Within r²SCAN, Hf6Sn2Si (P-62m, No. 189) is found to have a density of states at the Fermi energy of 0.33 per eV per atom.